DFT results

MEAM (force field) gives Mn₃Fe₂Co (#8) a bulk modulus of 159 GPa. HSE predicts that TiAl₄ (#87) has a bulk modulus of 98 GPa. GGA-PBEsol predicts that Cr3Sn (Pm-3n) (on the lattice of Cr3Al) has a bulk modulus of 363 GPa. r²SCAN gives Ti₅In₃ (#65) (in the Ti₅Mg₃ lattice) a bulk modulus of 110 GPa.